First-principles data

Calculations on a free-standing (111) film of 5 cation layers cut from monoclinic (P21/c) HfO2 (at -1.5% biaxial strain, bare) with r2SCAN+rVV10 (remark: not checked against measurements) yield an ECN of cation layer 1 from each surface, averaged over the two sides of 5.6, an ECN of cation layer 2 from each surface, averaged over the two sides of 6.7 and an ECN of cation layer 3 from each surface, averaged over the two sides of 6.7.